Formula & System & Functional & Expectation value of S² at a separation of 1.3 Å & Expectation value of S² at a separation of 1.4 Å & Expectation value of S² at a separation of 1.5 Å & Expectation value of S² at a separation of 1.6 Å & Expectation value of S² at a separation of 1.8 Å & Expectation value of S² at a separation of 2 Å \\
\hline
an isolated pair of neutral Mn and Xe atoms & lowest electronic state found, spin-unrestricted & scalar-relativistic r²SCAN & 3.76 & 3.76 & 3.76 & 3.77 & 8.77 & 8.79 \\
isolated neutral C–Mg atom pair & lowest-energy state found, separate α and β spatial orbitals & scalar-relativistic r²SCAN & 2.01 & 2.67 & 2.69 & 2.70 & 2.69 & 2.66 \\